| Formula | Case | Method | Remark | Shortest Ir-Ir bond distance [Å] | Longest Ir–Ir bond length [Å] | Interatomic distance of the Ir-Ru bond (substrate to adsorbate) [Å] |
|---|---|---|---|---|---|---|
| adsorbate-free Ir (111) facet | surface Ir atom (bonded to 9 Ir, and to Ru of the adsorbate; 0.1 Å above the adsorbate-free surface's top heavy atom; one of 3 alike) beside the adsorbed product of the step RuCp2 → Ru(C5H5)* + C5H5*, coverage 0.98 × 10¹⁴ cm⁻² | r2SCAN+rVV10 | the product may have lower forms | 2.63 | 2.88 | 2.50 |